Computed values

According to r2SCAN-D4//ωB97X-D3(BJ), the gas-phase ligand exchange AlH(CH3)2 + AlH(CH3)2 → AlH2(CH3) + Al(CH3)3 (remark: not checked against measurements) has a reaction enthalpy at 298 K of 0.8 kJ/mol.

At the ωB97M-V//ωB97X-D3(BJ) level, the gas-phase oxidative addition Ir(MeCp) + SiH2Cl2 → Ir(SiH2Cl)(MeCp)Cl (remark: this method missed its lab check on transition metals' reaction enthalpies; strong spin-orbit coupling is left out) shows a reaction enthalpy at 298 K of -314.3 kJ/mol, a Gibbs energy of reaction at 100 °C and 1 bar of -244.2 kJ/mol, a Gibbs energy of reaction at 200 °C and 1 bar of -224.4 kJ/mol, a Gibbs energy of reaction at 300 °C and 1 bar of -204.7 kJ/mol and a Gibbs energy of reaction at 400 °C and 1 bar of -184.9 kJ/mol.